DFT results

compound & symmetry & method & result & experimental value \\
\hline
Pt5ZnAs & P4/mmm & r2SCAN & mass density 16.89 g/cm3; decomposition energy ΔE_d (compound minus competing phases) -3 meV/atom; cohesive energy E_c 5.03 eV/atom; DOS at the Fermi level 0.46 per eV per atom & - \\
La6Ir3Te & P21/m & r²SCAN+rVV10 & mass density 8.44 g/cm3; decomposition energy ΔE_d (compound minus competing phases) 4 meV/atom; cohesive energy E_c 5.99 eV/atom; DOS at the Fermi level 0.63 per eV per atom & - \\
Ruddlesden-Popper Ba2ZrO4 & - & r2SCAN & mass density 6.02 g/cm3; decomposition energy ΔE_d (compound minus competing phases) -9 meV/atom; cohesive energy E_c 6.40 eV/atom & - \\
Hf4Co2In5 & P2/m & r2SCAN & mass density 10.70 g/cm3; decomposition energy ΔE_d (compound minus competing phases) -24 meV/atom; cohesive energy E_c 4.60 eV/atom; DOS at the Fermi level 0.28 per eV per atom & - \\
Mn5B6 & Cmmm & r2SCAN & mass density 6.24 g/cm3; decomposition energy ΔE_d (compound minus competing phases) 17 meV/atom; cohesive energy E_c 5.26 eV/atom; DOS at the Fermi level 0.29 per eV per atom & - \\
TlCuZrSe3 & Cmcm & r2SCAN & mass density 6.84 g/cm3; decomposition energy ΔE_d (compound minus competing phases) -20 meV/atom; cohesive energy E_c 4.24 eV/atom & - \\
Fe3Ga4Si & P-1 & r2SCAN & mass density 7.27 g/cm3; decomposition energy ΔE_d (compound minus competing phases) 128 meV/atom; cohesive energy E_c 3.77 eV/atom; DOS at the Fermi level 0.39 per eV per atom & - \\
sylvanite (AgAuTe4) & - & r2SCAN & mass density 7.67 g/cm3; decomposition energy ΔE_d (compound minus competing phases) -20 meV/atom; cohesive energy E_c 2.64 eV/atom; DOS at the Fermi level 0.03 per eV per atom & density 8.161 g/cm³ (sylvanite, calculated from cell, X-ray cell) \\
GaAl7N8 & Cm & r2SCAN & mass density 3.65 g/cm3; decomposition energy ΔE_d (compound minus competing phases) 3 meV/atom; cohesive energy E_c 5.65 eV/atom & - \\
TlTaS3 & Pnma & r2SCAN & mass density 6.74 g/cm3; decomposition energy ΔE_d (compound minus competing phases) -27 meV/atom; cohesive energy E_c 4.72 eV/atom & - \\
Ti5In2Al & I4/mmm & r²SCAN+rVV10 & mass density 5.78 g/cm3; decomposition energy ΔE_d (compound minus competing phases) 9 meV/atom; cohesive energy E_c 4.48 eV/atom; DOS at the Fermi level 0.84 per eV per atom & - \\
ordered ZnTe0.75Se0.25 & Pmm2 & r²SCAN+rVV10 & mass density 5.64 g/cm3; decomposition energy ΔE_d (compound minus competing phases) 14 meV/atom; cohesive energy E_c 2.71 eV/atom & - \\
Ni20Zn3B6 & Fm-3m & r2SCAN & mass density 8.49 g/cm3; decomposition energy ΔE_d (compound minus competing phases) -13 meV/atom; cohesive energy E_c 4.91 eV/atom; DOS at the Fermi level 0.46 per eV per atom & - \\
Sc2FeAl4Si2 & I4/mmm & r2SCAN & mass density 3.44 g/cm3; decomposition energy ΔE_d (compound minus competing phases) 31 meV/atom; cohesive energy E_c 4.53 eV/atom; DOS at the Fermi level 0.39 per eV per atom & - \\
Pd4Ag4Au & I4/mmm & r2SCAN & mass density 12.02 g/cm3; decomposition energy ΔE_d (compound minus competing phases) 8 meV/atom; cohesive energy E_c 3.55 eV/atom; DOS at the Fermi level 0.34 per eV per atom & - \\
MnFeAl & P63/mmc & r2SCAN & mass density 5.71 g/cm3; decomposition energy ΔE_d (compound minus competing phases) 68 meV/atom; cohesive energy E_c 3.99 eV/atom; DOS at the Fermi level 0.27 per eV per atom & - \\